First-principles data

tetragonal ordered AlP0.5Sb0.5 (P-4m2), -2.4% axial strain in the [100] direction by DFT-HSE06 -> calculated band gap 1.00 eV